rock salt GaN with Mg on 37.5% of the cation sites and W on 12.5% of the cation sites (stress-free, one quasi-random Ga24Mg18W6N48 cell) was studied in HSE06 on r²SCAN+rVV10 geometries (remark: this method missed its lab check), where its calculated electronic band gap (counting any defect levels) equals 2.33 eV.
Within ωB97X-D3(BJ), the transition state of the gas-phase addition Nb((CH3)3CN)(N(CH3)2)3 + Si2H6 → Nb(SiH3NC(CH3)3)(N(CH3)2)3(SiH3) (singlet path) is found to have a scissile Si–Si bond length of 2.56 Å, a Si-Si Mayer bond order (breaking bond) of 0.61, a forming Nb–Si bond length of 2.75 Å, a Mayer bond order (MBO) of the Nb–Si bond being formed of 0.53, a forming Si–N bond length of 1.86 Å and a Mayer bond order (MBO) of the Si–N bond being formed of 0.69.
Within hybrid DFT (HSE06), a Mg dopant on a Ga site neighboring a C dopant on an O site in beta-Ga2O3 in No. 12 (charge +2, spin 1/2, on the O site with 3 Ga at a mean 1.91 Å and the Ga site with 6 O at a mean 2.00 Å, about C1 symmetry, nucleus: Ga with 5 O at 1.88 to 2.05 Å, 2.49 Å from the atom with the most spin) is found to have a ⁶⁹Ga quadrupolar coupling constant C_Q of 26.1 MHz, a η_Q of 0.28, a Voronoi spin population of the atom of 0.026 electrons, a local s-channel spin population (PAW-sphere projection) of -0.002 electrons, a p contribution to the site's PAW-sphere spin magnetisation of 0.004 electrons and a d contribution to the site's PAW-sphere spin magnetisation of 0.009 electrons.
antipolar orthorhombic (Pbca) HfO2 with N on 3.12% of the anion sites and compensating vacancies on 1.56% of the O sites (clamped to the polar phase's (001) plane at -2% biaxial strain, in its own lowest orientation, Hf32O61N2 cell) was studied in DFT (PBEsol) (remark: not checked against measurements), where its short lattice constant of the pseudocubic cell equals 4.919 Å, its intermediate pseudocubic lattice parameter equals 5.120 Å and its length of the longest pseudocubic cell edge equals 5.229 Å.
aq. H2O2 oxidation of In(OH)2(H2O)-AsH2 (In-As bond, InAs cluster model) (no further explicit waters, etchant at 1 mol/L, multistep oxidation) was studied in r²SCAN-D4/SMD//B3LYP-D4 (remark: this method missed its lab check; includes the metal's uptake of water; the metal may hold too few waters), where its ΔG(separated reactants → reactant complex) at 25 °C equals -7.0 kJ/mol, its Gibbs energy of the first transition state relative to the separated reactants (As-O forms, O-O breaks and H transfer, 25 °C) equals 65.2 kJ/mol, its relative Gibbs free energy of INT1 vs. separated reactants (bond intact, oxidant split, no new non-water group on the metal, 25 °C) equals -238.6 kJ/mol, its Gibbs energy of intermediate II relative to the separated reactants, post-oxidant-cleavage, bond intact, no new non-water group on the metal, 25 °C equals -254.5 kJ/mol, its free energy of the In–O bond-forming transition state TS3 relative to the isolated reactants at 25 °C equals -239.0 kJ/mol and its Gibbs energy of the third intermediate relative to the separated reactants (with the bond whole and a new group other than water on the metal after the oxidant has split, 25 °C) equals -253.0 kJ/mol.
A vacancy on the Ge sublattice neighboring a F dopant on an O site in hexagonal GeO2 (charge 0, spin 1/2, about C1 symmetry) was studied in r²SCAN on HSE06 geometries, where its N↑ − N↓ summed over all F atoms equals 0.00 electrons, its N↑ − N↓ summed over all Ge atoms equals -0.01 electrons and its N↑ − N↓ summed over all O atoms equals 1.01 electrons.
The etch reaction 1/2 La2O3(s) + 3 HCl(g) + CO(g) → LaCl3(CO)(g) + 1.5 H2O(g) of La2O3(s) in P-3m1 was studied in r²SCAN+rVV10, where its overall ΔE per removed atom equals 0.00 eV.
Within DFT (PBEsol), Mg and Zr co-doped wurtzite AlN (16.7% and 16.7% of cation sites, respectively) ((0001) film at -2% biaxial strain, one quasi-random Al32Mg8Zr8N48 cell, lowest unconstrained path found for polarization reversal in 48 formula units) (remark: not checked against measurements) is found to have a switching barrier E_b of 69.0 meV per formula unit.
the short-circuited Ir/o-Hf0.5Zr0.5O2/Ir heterostructure (polar Pca2_1 phase, all layers (111)-oriented) (6 cation planes thick, ordered alloy, fcc Ir strained to fit the film, abrupt single-domain model, polarization counted from cubic fluorite, with 1/2 O removed for each outermost cation at its top interface, polarized toward the top interface, at the interface that the polarization points away from) was studied in r²SCAN+rVV10 (remark: not checked against measurements), where its interfacial separation (outermost film cations to first electrode plane) equals 2.94 Å, its corrugation of the electrode plane nearest the film equals 0.14 Å, its electrode Bader charge (half nearest the interface) equals 0.66 e/nm², its average Bader charge of the film's outermost O atoms equals -1.22 e and its signed distance from the film's outermost cation plane to its outermost oxygen atom (outward positive) equals 1.00 Å.
O-site C with added H close to the a-HfO2/a-In2O3 interface (6.4 Å into the amorphous In2O3 from interface 1) was studied in HISS (remark: one site in one model; includes a wider rearrangement of the stack; an unsure charge correction; its depth differs with its charge; not checked against measurements), where its binding energy with respect to atomic H (positive = exothermic binding) at E_F = E_V of amorphous In2O3 equals 6.16 eV, its energy released on binding a free H atom, with the Fermi level at mid-gap of amorphous In2O3 equals 4.68 eV and its E_bind of H (isolated-atom reference, positive = stable against loss of the atom), E_F at the amorphous In2O3 CBM equals 3.20 eV.
A Cl dopant on an O site in monoclinic ZrO2 in No. 14 (on the O site with 3 Zr neighbours at a mean 2.09 Å, net spin 1 μB at charge 0 and 0 μB at charge -1) was studied in DFT (r2SCAN) (remark: one charge would lose its carrier to a band; the host also self-traps holes; such values missed their lab check), where its emission linewidth at 0 K for hole capture by the -1 charge state equals 0.40 eV.
Within r²SCAN+rVV10, the reaction Si-O + HBr → Si-Br + H-O of one molecule with one Si-O bond in amorphous silicon oxycarbide with 9% C and no H (modelled as Si42C10O64) (at one 1.66 Å bond picked as typical, with the attacked Si bonded to 3 O and 1 C, and the leaving O to 2 Si at an angle of 129° to the bond, with the molecule beside it, before it reacts) (remark: the glass is a bond-switching model) is found to have a QTAIM charge of the attacked Si center of 3.14 e, a leaving O Bader charge of -1.64 e, a net atomic charge of the molecule's Br from Bader analysis of -0.16 e and a Bader charge q(H) of the transferred atom of 0.19 e.